Computed values

V$_3$AsO$_9$ (space group No. 9); DFT-r2SCAN; E$_g$ (r2SCAN, no SOC) 2.47 eV
V$_3$FeS$_6$ (space group No. 148); DFT-HSE06; calculated energy gap 0.1 eV
Ag6Al5 (space group P-1); DFT-r2SCAN; real part of the dielectric function at 633 nm -19; imaginary part of the dielectric function at 633 nm 19
Ga$_2$NiCo$_2$ (space group No. 63); DFT-r2SCAN; Co 3d projected DOS at the Fermi level (states/eV per Co atom) 0.64; Ni 3d projected DOS at the Fermi level (states/eV per Ni atom) 0.50; Ga 4s projected DOS at the Fermi level (states/eV per Ga atom) 0.032; Ga 4p projected DOS at the Fermi level (states/eV per Ga atom) 0.18
C$_2$H$_6$MnO$_6$S (space group No. 70); r²SCAN+U+rVV10; m*$_h$,b 15 mₑ; hole effective mass along the c axis 26 mₑ; hole effective mass along the a axis 42 mₑ
PbCa$_2$SrS$_4$ (space group No. 74); r²SCAN shifted to the HSE06 gap + spin-orbit coupling; direct-transition absorption onset at α = 1 × 10⁴ cm⁻¹ 2.89 eV; calculated offset of the absorption onset above the band gap 0.03 eV; direct-transition absorption onset at α = 10 × 10⁴ cm⁻¹ 3.42 eV; optical absorption coefficient for vertical transitions at a wavelength of 589 nm 0.00 per μm; ideal solar conversion efficiency of a 0.5 micron thick PV cell without phonon-assisted absorption 5.7 %
ZnAlPSe (space group R3m); r²SCAN shifted to the HSE06 gap; direct-transition absorption onset at α = 1 × 10⁴ cm⁻¹ 3.19 eV; calculated offset of the absorption onset above the band gap 0.28 eV; direct-transition absorption onset at α = 10 × 10⁴ cm⁻¹ 4.15 eV; optical absorption coefficient for vertical transitions at a wavelength of 589 nm 0.00 per μm; ideal solar conversion efficiency of a 0.5 micron thick PV cell without phonon-assisted absorption 2.6 %
GaInSr$_2$Te$_5$ (space group No. 36); DFT-HSE06; calculated energy gap 1.1 eV